Calculations on one CH4 molecule in phosphosilicate glass with one P to eight Si (modelled as Si32P4O74) (at one cell's lowest site, centred 2.77 Å from the nearest atom of the undisturbed glass, closest contact H to O 2.48 Å) with r²SCAN+rVV10 (remark: not checked against measurements; the glass is a bond-switching model) yield an energy of solution from the gas phase (negative if energetically favourable) of -0.12 eV and a ΔZPE of dissolution of 0.08 eV. Calculations on an extra Na atom in phosphosilicate glass with one P to eight Si (charge +1, Fermi level at mid-gap, mean over cells' lowest sites) with DD-PBE0 on r²SCAN geometries (remark: not checked against measurements; the glass is a bond-switching model) yield a solution energy relative to an isolated Na atom of -3.64 eV. With RPBE on r²SCAN geometries, we obtain for Ta_{Cu} in copper dialuminide in No. 140 (rich conditions defined by equilibrium with the elemental solids or by vacancy formation energies falling to zero, other intermetallic or compound phases disregarded) (remark: not checked against measurements) an E_sol(Ta), Cu-rich, μ_Ta = E_bulk(Ta) of 1.81 eV and an E_sol(Ta), Al-rich, μ_Ta = E_bulk(Ta) of 1.36 eV. With r²SCAN+rVV10 on r²SCAN geometries, we obtain for a single Ru impurity in OSG (SiCOH) with a CH3/Si ratio of 1 (charge +1, Fermi level at the gap centre, ⟨lowest-energy site⟩ averaged over the simulation cells) (remark: not checked against measurements; the glass is a bond-switching model) a solution energy referenced to bulk Ru of 5.02 eV and a solution energy relative to an isolated Ru atom of -1.65 eV.